Formula; Space group; System; Theory; Remark; Result
zinc-blende GaAs; F-43m; W on Ga's site, net spin 2 μB at charge +1 and 1 μB at charge 0; hybrid DFT (HSE06); "the spin is unsure; such barriers missed their lab check, and real ones can be far lower"; Marcus electron-capture barrier, q = +1 0.46 eV
ordered Hf0.5Zr0.5O2; #7; point defect N(i), N↑ − N↓ equivalent to 0 μB at q = +5 and 1 μB at q = +4, higher-lying local minimum at q = +5; hybrid DFT (HSE06); "a lower electronic state was found; one charge is never the lowest (negative U); an unsure charge correction; other motions may carry the capture; the carrier changes its orbital on the way; a lower structure may be missing; such barriers missed their lab check, and real ones can be far lower"; Marcus electron-capture barrier, q = +5 2.25 eV
wurtzite ZnO; -; H(i)-In(Zn) pair, N↑ − N↓ equivalent to 1 μB at q = +1 and 0 μB at q = 0, higher-lying local minimum at q = +1; hybrid DFT (HSE06); "one charge is never the lowest (negative U); the pair isn't bound at some charges; such barriers missed their lab check, and real ones can be far lower"; "Marcus electron-capture barrier, q = +1 0.03 eV; hole capture barrier Eb (classical, CCD, initial charge state q = 0) 0.08 eV; Marcus hole-capture barrier, q = 0 0.02 eV"
β-Si3N4; #176; H(i)-Si(N) pair, N site, CN = 3 (Si), d_avg = 1.74 Å, M = 0 μB (q = 0), 1 μB (q = -1); DFT (r2SCAN); "one charge is never the lowest (negative U); one vibration describes it poorly; from an extrapolated curve; such barriers missed their lab check, and real ones can be far lower"; "Marcus electron-capture barrier, q = 0 0.08 eV; hole capture barrier Eb (classical, CCD, initial charge state q = -1) 2.39 eV; Marcus hole-capture barrier, q = -1 1.43 eV"
4H-SiC; -; O(i)-H(i) pair, N↑ − N↓ equivalent to 1 μB at q = 0 and 0 μB at q = -1, higher-lying local minimum at q = -1; hybrid DFT (HSE06); "one charge is never the lowest (negative U); one charge would lose its carrier to a band; from an extrapolated curve; such barriers missed their lab check, and real ones can be far lower"; Marcus electron-capture barrier, q = 0 0.14 eV
wurtzite AlN; #186; point defect Os(Al), total spin moment of 1 μB in the +2 charge state and 0 μB in the +1 charge state; HISS; such barriers missed their lab check, and real ones can be far lower; Marcus hole-capture barrier, q = +1 0.31 eV
wurtzite GaN; -; point defect Ta(i), N↑ − N↓ equivalent to 1 μB at q = +2 and 0 μB at q = +1, higher-lying local minimum at q = +1; DFT (r2SCAN); "the same atoms are lower as another defect; one charge would lose its carrier to a band; one vibration describes it poorly; from an extrapolated curve; such barriers missed their lab check, and real ones can be far lower"; "Marcus electron-capture barrier, q = +2 0.27 eV; Marcus hole-capture barrier, q = +1 1.56 eV"
α-quartz SiO2; P3221; Mg on Si's site next to interstitial Li, net spin 1 μB at charge 0 and 0 μB at charge -1; hybrid DFT (HSE06); "other motions may carry the capture; the carrier moves to other atoms on the way, and a lower barrier may exist; such barriers missed their lab check, and real ones can be far lower"; Marcus hole-capture barrier, q = -1 0.12 eV
C; Fd-3m; Au on C's site, net spin 3 μB at charge 0 and 2 μB at charge -1; DFT (r2SCAN); "the carrier changes its orbital on the way; such barriers missed their lab check, and real ones can be far lower"; Marcus electron-capture barrier, q = 0 2.11 eV
cubic Y2O3; -; point defect Ti(Y), Y site, CN = 6 (O), d_avg = 2.28 Å, M = 0 μB (q = +1), 1 μB (q = 0); DD-r2SCAN; such barriers missed their lab check, and real ones can be far lower; Marcus electron-capture barrier, q = +1 0.33 eV
β-Ga2O3; C2/m; S on O's site next to a vacancy of O, on the O site with 3 Ga neighbours at a mean 1.91 Å and the O site with 4 Ga neighbours at a mean 2.01 Å, net spin 1 μB at charge +3 and 0 μB at charge +2; DFT (r2SCAN); "one charge is never the lowest (negative U); the same atoms are lower as another defect; the pair isn't bound at some charges; one charge would lose its carrier to a band; the host also self-traps holes; from an extrapolated curve; such barriers missed their lab check, and real ones can be far lower"; Marcus hole-capture barrier, q = +2 0.41 eV
Si-I; -; S(Si)-Pt(Si) pair, total spin moment of 0 μB in the +2 charge state and 1 μB in the +1 charge state; HISS; such barriers missed their lab check, and real ones can be far lower; "Marcus electron-capture barrier, q = +2 1.40 eV; hole capture barrier Eb (classical, CCD, initial charge state q = +1) 0.11 eV; Marcus hole-capture barrier, q = +1 0.12 eV"
zinc-blende AlAs; -; point defect Al(As), total spin moment of 3 μB in the +1 charge state and 2 μB in the 0 charge state; DFT (r2SCAN); such barriers missed their lab check, and real ones can be far lower; "Marcus electron-capture barrier, q = +1 0.95 eV; Marcus hole-capture barrier, q = 0 0.07 eV"
cubic BAs; #216; point defect H(i), total spin moment of 0 μB in the +1 charge state and 1 μB in the 0 charge state; DFT (r2SCAN); such barriers missed their lab check, and real ones can be far lower; "Marcus electron-capture barrier, q = +1 0.98 eV; hole capture barrier Eb (classical, CCD, initial charge state q = 0) 0.08 eV; Marcus hole-capture barrier, q = 0 0.03 eV"
baddeleyite (ZrO2); -; point defect Ir(Zr), total spin moment of 1 μB in the 0 charge state and 0 μB in the -1 charge state; HISS; "the host also self-traps holes; such barriers missed their lab check, and real ones can be far lower"; Marcus hole-capture barrier, q = -1 1.37 eV
m-HfO2; -; N(i)-Ti(Hf) pair, N↑ − N↓ equivalent to 1 μB at q = -2 and 0 μB at q = -3, higher-lying local minimum at q = -2; DFT (r2SCAN); "one charge is never the lowest (negative U); the same atoms are lower as another defect; the host also self-traps holes; such barriers missed their lab check, and real ones can be far lower"; Marcus hole-capture barrier, q = -3 0.06 eV